Calculated properties

## Au1 Co4 Cu5 Hf6 (space group Amm2)
PET-MAD-S 1.6 (machine-learned potential) results
volume: 15 Å³/atom